DFT results

| formula | symmetry | system | method | calculated first bright exciton energy (based on the G0W0 gap) [eV] |
|---|---|---|---|---|
| Cs2SiOS2 | C2/m, monoclinic | - | the Bethe-Salpeter equation (on r2SCAN's bands, from G0W0's gap) | 4.87 |
| Ga2Rb2As2O7 | P-3m1, trigonal | gap: G0W0 | the Bethe-Salpeter equation (on r2SCAN's bands, from G0W0's gap) | 5.56 |
| Nb2ZrZnO8 | P2, monoclinic | - | the Bethe-Salpeter equation (on r2SCAN's bands, from G0W0's gap) | 4.45 |
| Li2TiGeO5 | P1 | gap: G0W0 | the Bethe-Salpeter equation (on r2SCAN's bands, from G0W0's gap) | 5.48 |
| S3O8 | P1, triclinic | gap: G0W0 | the Bethe-Salpeter equation (on r2SCAN's bands, from G0W0's gap) | 5.30 |
| trifluorosilanol | P-1, triclinic | gap: G0W0 | the Bethe-Salpeter equation (on r2SCAN's bands, from G0W0's gap) | 10.97 |
| K2TiBr6 | Fm-3m | gap: G0W0 | the Bethe-Salpeter equation (on r2SCAN's bands, from G0W0's gap) | 2.69 |
| Hf2TiSiO8 | I-4m2 | gap: G0W0 | the Bethe-Salpeter equation (on r2SCAN's bands, from G0W0's gap) | 5.64 |
| KH4ClF4 | I4_1/a, tetragonal | - | the Bethe-Salpeter equation (on r2SCAN's bands, from G0W0's gap) | 8.38 |
| germanium dioxide | I-42d, tetragonal | gap: G0W0 | the Bethe-Salpeter equation (on r2SCAN's bands, from G0W0's gap) | 6.29 |
| sodium trisilicate | P2_1/c, monoclinic | - | the Bethe-Salpeter equation (on r2SCAN's bands, from G0W0's gap) | 6.89 |
| K2Si2O5 | R32 | gap: G0W0 | the Bethe-Salpeter equation (on r2SCAN's bands, from G0W0's gap) | 6.53 |